| compound | symmetry | system | functional | defect formation energy at mid-gap under the most favorable growth conditions [eV] |
|---|---|---|---|---|
| ZnAlPS | Pmn21 | Cu on Zn's site | the study of a defect (r²SCAN, against HSE06's band edges, with one trapped carrier's self-interaction removed) | 0.23 |